According to PBE+D3(BJ), a two-dimensional crystal of tungsten sulfide selenide (C2/m) (number of layers: 1) has a CBM depth below vacuum of 3.52 eV.

At the HSE06 level, a neutral sulfur vacancy defect (v_S) in a sheet of tin(IV) sulfide (36-atom simulation cell) shows a CBM depth below vacuum of 4.83 eV.

At the PBE+D3 level, the (10-10) surface of MgZnO2 (R-3m) (5.3 Å film) shows a CBM depth below vacuum of 3.78 eV.

At the HSE06@PBE level, the (001) face of Ge2Si (Cmcm) (13.1 Å film with H-terminated surfaces) shows a CBM depth below vacuum of 3.70 eV.

According to PBE+D3(BJ), a two-dimensional crystal of lead monoxide (Pmn2_1) (2L) has a CBM depth below vacuum of 2.53 eV.

According to LDA, the (11-20) face of ScAlN2 (R3m) (t_film = 9.7 Å) has a CBM depth below vacuum of 2.46 eV.

At the rev-vdW-DF2 level, a sheet of PbSnO2 (P4mm) (2 layers) (remark: doubtful) shows a CBM depth below vacuum of 4.52 eV.

According to HSE06, a two-dimensional crystal of Ge4H has a CBM depth below vacuum of 3.94 eV.

According to LDA, the (11-20) face of rhombohedral elemental antimony (t_film = 6.6 Å) has a CBM depth below vacuum of 4.44 eV.

At the optB86b-vdW level, the (001) face of tetragonal scheelite bismuth orthovanadate (t_film = 5.8 Å) shows a CBM depth below vacuum of 4.77 eV.

At the PBE level, the (100) face of In2AlAs3 (I-4m2) (t_film = 8.4 Å) shows a CBM depth below vacuum of 3.92 eV.

According to PW91, the (11-20) face of CdZnSe2 (P3m1) (t_film = 8.3 Å) has a CBM depth below vacuum of 4.05 eV.